Relaxed structures from a DFT study of interstitial F at the Σ3 (111)[1-10] symmetric tilt grain boundary in diamond-cubic Si

They can include metastable forms and reference structures, such as a clean host or a free molecule. Learned potentials proposed many of the starting structures, and made any amorphous part.

A periodic cell (FSi180, charge +1), relaxed in r2SCAN:
181
Lattice="11.549 0 0 5.7745 10.0017 0 0 0 31.4711" pbc="T T T"
Si 3.847 1.113 1.189
Si 7.697 1.11 1.188
Si 11.546 1.113 1.189
Si 5.771 4.446 1.188
Si 9.623 4.446 1.188
Si 13.471 4.447 1.189
Si 7.697 7.782 1.188
Si 11.549 7.782 1.188
Si 15.394 7.782 1.188
Si 1.922 0.002 1.973
Si 5.772 0.001 1.972
Si 9.621 0.001 1.972
Si 3.847 3.335 1.973
Si 7.697 3.333 1.964
Si 11.547 3.335 1.973
Si 5.77 6.67 1.965
Si 9.624 6.67 1.964
Si 13.471 6.67 1.972
Si 1.922 0.001 4.324
Si 5.773 0.001 4.323
Si 9.62 0.001 4.323
Si 3.847 3.335 4.324
Si 7.697 3.332 4.312
Si 11.546 3.335 4.324
Si 5.769 6.671 4.312
Si 9.624 6.671 4.312
Si 13.471 6.67 4.323
Si 1.922 2.224 5.103
Si 5.774 2.224 5.099
Si 9.62 2.224 5.099
Si 3.848 5.56 5.098
Si 7.697 5.558 5.073
Si 11.546 5.56 5.099
Si 5.771 8.89 5.098
Si 9.623 8.89 5.099
Si 13.471 8.892 5.106
Si 7.697 5.558 7.415
Si 1.923 2.224 7.457
Si 5.777 2.224 7.452
Si 9.617 2.224 7.452
Si 3.85 5.562 7.451
Si 11.544 5.562 7.452
Si 5.77 8.887 7.451
Si 9.624 8.887 7.452
Si 13.472 8.892 7.462
Si 3.852 1.109 8.224
Si 7.697 1.112 8.244
Si 11.542 1.109 8.224
Si 5.784 4.453 8.213
Si 9.61 4.453 8.213
Si 13.472 4.452 8.224
Si 7.697 7.767 8.213
Si 11.547 7.78 8.244
Si 15.396 7.78 8.244
Si 3.859 1.105 10.575
Si 7.697 1.112 10.602
Si 11.535 1.105 10.575
Si 5.8 4.462 10.561
Si 9.594 4.462 10.561
Si 13.472 4.46 10.575
Si 7.697 7.748 10.561
Si 11.547 7.78 10.602
Si 15.397 7.78 10.602
Si 3.875 3.35 11.296
Si 11.52 3.35 11.295
Si 7.697 9.972 11.296
Si 5.775 -0.001 11.389
Si 9.62 -0.001 11.389
Si 7.697 3.333 11.388
Si 5.771 6.669 11.388
Si 9.624 6.669 11.388
Si 13.472 6.671 11.389
Si 3.918 3.375 13.638
Si 11.477 3.375 13.635
Si 7.698 9.921 13.638
Si 13.472 6.672 13.748
Si 11.551 10 13.748
Si 15.394 10 13.748
Si 7.698 3.337 13.752
Si 5.775 6.667 13.751
Si 9.62 6.667 13.752
Si 1.923 2.223 13.991
Si 5.77 2.217 14.544
Si 9.626 2.218 14.544
Si 3.842 5.557 14.544
Si 11.554 5.556 14.544
Si 5.77 8.896 14.544
Si 9.626 8.896 14.544
Si 13.473 8.891 14.55
Si 7.698 5.557 14.55
F 1.917 2.227 15.738
Si 5.771 2.217 16.933
Si 9.627 2.218 16.933
Si 3.842 5.557 16.933
Si 7.698 5.556 16.927
Si 11.554 5.556 16.933
Si 5.77 8.896 16.933
Si 9.626 8.896 16.933
Si 13.473 8.89 16.927
Si 1.923 2.223 17.485
Si 7.698 3.337 17.725
Si 5.776 6.667 17.725
Si 9.621 6.666 17.725
Si 13.472 6.671 17.729
Si 11.551 10 17.729
Si 15.394 10 17.729
Si 3.918 3.374 17.839
Si 11.477 3.375 17.842
Si 7.698 9.921 17.839
Si 5.775 -0.001 20.088
Si 9.621 -0.001 20.087
Si 7.698 3.333 20.089
Si 5.772 6.669 20.089
Si 9.624 6.669 20.089
Si 13.472 6.671 20.087
Si 3.875 3.349 20.18
Si 11.521 3.35 20.182
Si 7.698 9.971 20.18
Si 3.86 1.105 20.901
Si 7.698 1.112 20.875
Si 11.536 1.105 20.902
Si 5.8 4.461 20.915
Si 9.595 4.462 20.916
Si 13.472 4.459 20.902
Si 7.698 7.748 20.915
Si 11.547 7.779 20.875
Si 15.397 7.779 20.875
Si 7.698 1.111 23.233
Si 11.548 7.78 23.233
Si 15.397 7.78 23.233
Si 3.853 1.109 23.253
Si 11.543 1.109 23.253
Si 5.784 4.452 23.263
Si 9.611 4.452 23.264
Si 13.472 4.452 23.253
Si 7.698 7.766 23.263
Si 1.923 2.223 24.02
Si 5.778 2.223 24.025
Si 9.617 2.223 24.025
Si 3.851 5.561 24.025
Si 11.545 5.561 24.025
Si 5.771 8.886 24.025
Si 9.625 8.886 24.025
Si 13.472 8.891 24.015
Si 7.698 5.557 24.061
Si 1.923 2.224 26.373
Si 5.775 2.223 26.378
Si 9.62 2.223 26.378
Si 3.849 5.559 26.378
Si 7.697 5.558 26.404
Si 11.546 5.559 26.378
Si 5.771 8.889 26.378
Si 9.623 8.889 26.378
Si 13.472 8.891 26.371
Si 1.923 0.001 27.152
Si 5.774 0 27.154
Si 9.621 0 27.154
Si 3.848 3.335 27.152
Si 7.697 3.332 27.164
Si 11.547 3.335 27.152
Si 5.77 6.67 27.165
Si 9.625 6.67 27.164
Si 13.472 6.67 27.154
Si 1.923 0.002 29.504
Si 5.773 0.001 29.505
Si 9.622 0.001 29.505
Si 3.847 3.335 29.504
Si 7.697 3.333 29.512
Si 11.547 3.335 29.504
Si 5.77 6.67 29.512
Si 9.624 6.67 29.512
Si 13.472 6.669 29.505
Si 3.848 1.112 30.288
Si 7.697 1.11 30.289
Si 11.546 1.112 30.288
Si 5.771 4.446 30.289
Si 9.623 4.446 30.289
Si 13.472 4.446 30.288
Si 7.697 7.782 30.289
Si 11.549 7.781 30.289
Si 15.394 7.781 30.289

A periodic cell (FSi180, charge +1), relaxed in r2SCAN:
181
Lattice="11.549 0 0 5.7745 10.0017 0 0 0 31.4711" pbc="T T T"
Si 3.85 1.111 1.163
Si 7.7 1.107 1.152
Si 11.549 1.111 1.163
Si 5.772 4.446 1.152
Si 9.627 4.446 1.152
Si 13.474 4.446 1.164
Si 7.7 7.778 1.163
Si 11.551 7.777 1.164
Si 15.398 7.777 1.164
Si 1.925 -0.001 1.945
Si 5.777 -0.001 1.942
Si 9.623 -0.001 1.942
Si 3.852 3.335 1.942
Si 7.7 3.333 1.916
Si 11.548 3.335 1.942
Si 5.774 6.665 1.942
Si 9.626 6.665 1.942
Si 13.474 6.667 1.951
Si 5.78 0 4.293
Si 9.62 0 4.293
Si 3.853 3.336 4.293
Si 7.7 3.333 4.257
Si 11.546 3.336 4.293
Si 5.773 6.662 4.293
Si 9.626 6.662 4.293
Si 13.474 6.667 4.305
Si 7.7 10.001 4.296
Si 1.925 2.227 5.063
Si 5.787 2.228 5.055
Si 9.612 2.228 5.055
Si 7.7 5.541 5.056
Si 3.851 5.555 5.084
Si 11.549 5.555 5.084
Si 5.77 8.886 5.063
Si 9.629 8.886 5.063
Si 13.474 8.89 5.084
Si 1.925 2.234 7.413
Si 5.803 2.238 7.404
Si 9.595 2.238 7.404
Si 7.699 5.522 7.404
Si 3.851 5.554 7.441
Si 11.547 5.554 7.441
Si 5.763 8.882 7.413
Si 9.635 8.882 7.413
Si 13.474 8.89 7.441
Si 3.877 1.125 8.134
Si 11.521 1.125 8.133
Si 7.699 7.747 8.135
Si 7.699 1.108 8.234
Si 5.773 4.444 8.234
Si 9.625 4.444 8.234
Si 13.474 4.446 8.226
Si 11.551 7.776 8.226
Si 15.396 7.776 8.226
Si 3.919 1.149 10.474
Si 11.478 1.149 10.474
Si 7.699 7.696 10.476
Si 7.699 1.11 10.602
Si 5.774 4.442 10.602
Si 9.623 4.442 10.602
Si 13.473 4.448 10.585
Si 11.553 7.774 10.585
Si 15.393 7.774 10.585
Si 7.699 10 10.823
Si 3.836 3.331 11.383
Si 7.699 3.331 11.396
Si 11.561 3.331 11.383
Si 5.767 6.676 11.383
Si 9.63 6.676 11.383
Si 13.473 6.665 11.388
Si 11.542 9.988 11.382
Si 15.405 9.988 11.382
F 1.923 0.006 12.567
Si 13.473 6.665 13.745
Si 5.766 0.01 13.751
Si 9.631 0.01 13.751
Si 3.856 3.318 13.751
Si 7.698 3.331 13.753
Si 11.541 3.318 13.751
Si 5.788 6.665 13.751
Si 9.608 6.664 13.751
Si 7.699 9.999 14.314
Si 3.852 5.551 14.534
Si 11.545 5.551 14.534
Si 13.473 8.892 14.534
Si 5.778 2.223 14.558
Si 9.619 2.223 14.558
Si 7.698 5.548 14.558
Si 1.924 2.302 14.663
Si 5.703 8.847 14.661
Si 9.694 8.846 14.66
Si 5.773 2.22 16.937
Si 9.624 2.22 16.937
Si 3.849 5.554 16.919
Si 7.699 5.555 16.937
Si 11.548 5.554 16.919
Si 13.473 8.889 16.919
Si 1.924 2.251 17.021
Si 5.748 8.873 17.02
Si 9.649 8.873 17.019
Si 5.795 0.006 17.747
Si 9.601 0.006 17.748
Si 3.867 3.347 17.748
Si 7.698 3.332 17.725
Si 11.529 3.347 17.748
Si 5.77 6.642 17.747
Si 9.627 6.642 17.747
Si 13.473 6.665 17.709
Si 7.698 10 17.753
Si 5.784 0.001 20.096
Si 9.614 0.001 20.096
Si 3.857 3.339 20.096
Si 7.699 3.332 20.083
Si 11.541 3.339 20.096
Si 5.772 6.656 20.096
Si 9.626 6.656 20.096
Si 13.473 6.666 20.068
Si 7.699 10 20.103
Si 3.854 1.112 20.866
Si 7.699 1.116 20.88
Si 11.543 1.112 20.866
Si 5.78 4.44 20.881
Si 9.618 4.44 20.881
Si 13.473 4.447 20.861
Si 7.699 7.771 20.866
Si 11.552 7.775 20.861
Si 15.395 7.775 20.861
Si 3.851 1.111 23.219
Si 7.699 1.113 23.23
Si 11.547 1.111 23.219
Si 5.777 4.442 23.23
Si 9.622 4.442 23.23
Si 13.474 4.446 23.215
Si 7.699 7.776 23.219
Si 11.551 7.777 23.215
Si 15.397 7.777 23.215
Si 1.925 2.222 23.993
Si 5.773 2.22 24.006
Si 9.625 2.22 24.005
Si 3.849 5.555 23.998
Si 7.699 5.556 24.006
Si 11.55 5.555 23.998
Si 5.774 8.889 23.994
Si 9.625 8.888 23.993
Si 13.474 8.888 23.998
Si 1.925 2.221 26.346
Si 5.775 8.889 26.347
Si 9.625 8.889 26.347
Si 5.774 2.221 26.356
Si 9.626 2.221 26.356
Si 3.85 5.556 26.351
Si 7.7 5.557 26.356
Si 11.55 5.556 26.351
Si 13.474 8.889 26.351
Si 3.848 3.333 27.128
Si 7.7 3.333 27.129
Si 11.552 3.333 27.128
Si 5.774 6.668 27.128
Si 9.626 6.668 27.128
Si 13.474 6.667 27.13
Si 7.7 10.001 27.126
Si 11.548 9.999 27.128
Si 15.4 9.999 27.128
Si 1.926 -0.001 29.478
Si 3.848 3.333 29.478
Si 7.7 3.333 29.478
Si 11.552 3.333 29.478
Si 5.774 6.669 29.478
Si 9.626 6.669 29.478
Si 13.475 6.667 29.48
Si 11.548 9.999 29.478
Si 15.401 9.999 29.478
Si 3.85 1.11 30.261
Si 7.7 1.108 30.254
Si 11.55 1.11 30.261
Si 5.773 4.445 30.254
Si 9.627 4.445 30.254
Si 13.474 4.445 30.263
Si 7.7 7.778 30.261
Si 11.55 7.778 30.263
Si 15.398 7.778 30.263

A periodic cell (FSi180, charge +1), relaxed in r2SCAN:
181
Lattice="11.549 0 0 5.7745 10.0017 0 0 0 31.4711" pbc="T T T"
Si 3.853 1.122 1.201
Si 7.703 1.122 1.202
Si 11.553 1.122 1.202
Si 5.778 4.457 1.199
Si 9.628 4.456 1.2
Si 13.477 4.457 1.199
Si 7.703 7.79 1.201
Si 11.552 7.79 1.204
Si 15.402 7.79 1.201
Si 1.929 0.011 1.987
Si 5.778 0.012 1.989
Si 9.628 0.011 1.987
Si 3.853 3.347 1.983
Si 7.703 3.347 1.983
Si 11.553 3.346 1.985
Si 5.778 6.68 1.986
Si 9.627 6.679 1.987
Si 13.477 6.68 1.987
Si 1.929 0.018 4.342
Si 5.777 0.021 4.344
Si 9.627 0.019 4.341
Si 3.852 3.356 4.336
Si 7.704 3.355 4.335
Si 11.553 3.353 4.338
Si 5.778 6.688 4.34
Si 9.628 6.687 4.341
Si 13.477 6.687 4.341
Si 1.929 2.244 5.118
Si 5.778 2.249 5.115
Si 9.627 2.244 5.118
Si 3.853 5.578 5.121
Si 7.702 5.577 5.121
Si 11.553 5.576 5.122
Si 5.778 8.91 5.123
Si 9.628 8.909 5.125
Si 13.477 8.91 5.124
Si 1.93 2.251 7.473
Si 5.778 2.262 7.468
Si 9.626 2.251 7.472
Si 3.852 5.587 7.477
Si 7.702 5.585 7.478
Si 11.552 5.582 7.478
Si 5.778 8.918 7.479
Si 9.629 8.915 7.482
Si 13.476 8.917 7.481
Si 3.861 1.143 8.245
Si 7.696 1.145 8.246
Si 11.553 1.143 8.252
Si 5.776 4.484 8.267
Si 9.626 4.473 8.259
Si 13.478 4.473 8.26
Si 7.701 7.805 8.264
Si 11.554 7.803 8.266
Si 15.403 7.808 8.264
Si 3.87 1.151 10.595
Si 7.688 1.156 10.597
Si 11.553 1.152 10.605
Si 5.773 4.497 10.628
Si 9.625 4.477 10.616
Si 13.479 4.477 10.617
Si 7.703 7.812 10.623
Si 11.555 7.804 10.625
Si 15.399 7.819 10.623
Si 1.945 0.047 11.358
Si 5.78 0.029 11.395
Si 9.613 0.053 11.365
Si 3.856 3.367 11.398
Si 7.694 3.374 11.395
Si 11.552 3.37 11.398
Si 5.773 6.722 11.434
Si 9.626 6.696 11.405
Si 13.484 6.695 11.411
Si 1.973 0.074 13.698
Si 9.592 0.079 13.708
Si 7.681 3.381 13.749
Si 5.784 0.025 13.751
Si 3.868 3.372 13.753
Si 11.552 3.374 13.753
Si 5.773 6.744 13.809
Si 9.629 6.695 13.761
Si 13.486 6.692 13.769
Si 5.786 9.041 14.436
Si 5.777 2.242 14.548
Si 1.936 2.271 14.538
Si 9.61 2.287 14.536
Si 9.629 8.919 14.534
Si 13.488 8.919 14.538
Si 3.864 5.58 14.574
Si 7.693 5.598 14.552
Si 11.556 5.59 14.555
Si 5.762 9.395 16.754
Si 1.878 2.2 16.913
Si 5.769 2.192 16.922
Si 9.589 2.333 16.911
Si 3.774 5.375 16.944
Si 7.754 5.531 16.922
Si 11.572 5.583 16.93
Si 9.643 8.886 16.907
Si 13.52 8.894 16.912
F 5.415 7.739 17.205
Si 9.568 0.16 17.731
Si 7.662 3.337 17.747
Si 11.542 3.363 17.732
Si 9.643 6.678 17.743
Si 13.509 6.669 17.741
Si 11.577 9.974 17.723
Si 1.976 0.004 17.753
Si 3.808 3.201 17.751
Si 5.752 6.161 17.894
Si 9.643 0 20.083
Si 3.836 3.288 20.105
Si 7.706 3.313 20.102
Si 11.55 3.331 20.086
Si 9.638 6.656 20.094
Si 13.477 6.651 20.09
Si 7.688 9.982 20.106
Si 11.557 9.982 20.081
Si 5.78 6.591 20.181
Si 3.853 1.072 20.889
Si 7.705 1.087 20.879
Si 11.552 1.113 20.882
Si 5.769 4.365 20.929
Si 9.627 4.434 20.88
Si 13.475 4.43 20.879
Si 7.711 7.753 20.878
Si 11.559 7.768 20.881
Si 15.398 7.766 20.862
Si 3.852 1.087 23.244
Si 7.705 1.096 23.237
Si 11.554 1.104 23.238
Si 9.627 4.434 23.236
Si 13.476 4.433 23.236
Si 7.701 7.763 23.238
Si 11.555 7.766 23.236
Si 15.407 7.771 23.226
Si 5.772 4.409 23.274
Si 1.931 2.212 24.02
Si 5.777 2.189 24.038
Si 9.627 2.213 24.019
Si 3.85 5.548 24.019
Si 7.701 5.54 24.022
Si 11.552 5.545 24.02
Si 5.779 8.882 24.016
Si 9.628 8.87 24.025
Si 13.481 8.877 24.018
Si 1.929 2.216 26.376
Si 5.778 2.207 26.389
Si 9.628 2.217 26.376
Si 7.702 5.549 26.378
Si 3.852 5.553 26.376
Si 11.553 5.55 26.376
Si 5.778 8.885 26.374
Si 9.627 8.88 26.38
Si 13.48 8.883 26.376
Si 3.853 3.329 27.157
Si 7.703 3.326 27.159
Si 11.553 3.328 27.157
Si 5.777 6.664 27.157
Si 9.627 6.659 27.161
Si 13.476 6.662 27.16
Si 7.703 9.996 27.157
Si 11.553 9.988 27.164
Si 15.403 9.997 27.157
Si 1.928 0.001 29.512
Si 9.628 0.001 29.512
Si 3.853 3.336 29.511
Si 7.703 3.334 29.513
Si 11.553 3.335 29.511
Si 5.778 6.67 29.511
Si 9.628 6.668 29.514
Si 13.477 6.669 29.513
Si 11.553 9.999 29.516
Si 3.854 1.113 30.297
Si 7.703 1.112 30.298
Si 11.553 1.113 30.298
Si 5.778 4.448 30.296
Si 9.628 4.446 30.297
Si 13.477 4.448 30.296
Si 7.703 7.781 30.297
Si 11.552 7.779 30.301
Si 15.402 7.782 30.297
